[PBE+U] Zn2TiMnO6 (space group P4/mmm), on the lattice of Cd2TiMnO6: largest single-site spin moment (m_max) = 3.210 Bohr magnetons
[PW91] Sn4SiGe3 (space group Cm), under biaxial strain of -3% in the (001) plane: density of states within about 0.2 eV of the Fermi energy = 0.120 states/eV per atom, total energy per atom referenced to zero strain = 16.06 meV per atom, mean in-plane normal stress in the tension-positive convention = -2.987 GPa
[HSE06@PBE] Ga2S2Te (space group I41md), +3.6% (001) biaxial strain, out-of-plane dimension fixed: computed min. direct gap = 2.967 eV
[PBEsol] Ga6N5P (space group Cm), under biaxial strain of +1.5% in the (001) plane: a-axis lattice constant = 12.37 Å, unit-cell edge length b = 3.340 Å, unit-cell parameter c = 7.763 Å, volumetric mass density = 5.593 g cm⁻³, average nearest-neighbour interatomic distance = 1.992 Å, shortest bond length from N to its first coordination sphere = 1.950 Å